Crystal & Space group & Theory & Remark & Mixing energy relative to HgZn₅S₄Se₂ and HgMg₅S₄Se₂ in the Cm structure [meV atom⁻¹] \\
\hline
HgMg₃Zn₂S₄Se₂ & Cm, monoclinic & PW91 & doubtful: it includes the strain energy of another functional's geometry & 9.386 \\